{"compound": "C10H6N8", "space_group": "P21/c", "method": "r2SCAN+rVV10", "energy spacing of the two uppermost valence bands [eV]": 0.00}